Calculated properties

Compound  System  Method  Electron affinity [eV]
InS  sheet  DFT (PBE)  4.7